DFT results

Within rev-vdW-DF2, the band of the scissor of NH2 bonded to Hf (2 modes per cell) at the reacting site after the step N-Hf(NH2)(NEtMe)2* + NH3 → N-Hf(NH2)2(NEtMe)* + HNEtMe (earlier: Hf(NEtMe)4 binds at N-H and loses NEtMe as HNEtMe, then NH3 replaces the grafted group's NEtMe with NH2, releasing HNEtMe) on β-Si3N4(0001) with 6.0 NH2 and 6.0 NH per nm² (1.5 nm² cell) (remark: such values missed their lab check in r2SCAN+rVV10; the product may have lower forms) is found to have a harmonic freq. (intensity-weighted avg.) of 1493 cm⁻¹.
Within PBEsol, the band of the antisymmetric Si-O stretch of O bonded to two Si (one mode per cell) at the reacting site before the step O-SiH3* + H2O → O-SiH2(OH)* + H2 (earlier: SiH3(NiPr2) binds at O-H and loses NiPr2 as HNiPr2) on Q³ α-cristobalite SiO2(101) surface (4.9 SiOH nm⁻²) (computational cell 1.6 nm² in area) (remark: such values missed their lab check in r2SCAN+rVV10) is found to have a harmonic normal-mode frequency of 1142 cm⁻¹.